LDA gives a neutral La vacancy defect in tetragonal intermetallic LaCuGa₃ (space group I4mm, No. 107) (25-atom cell, from the pure elements) (remark: doubtful: it includes the strain energy of another functional's geometry) a formation energy E_f of 4.4 eV.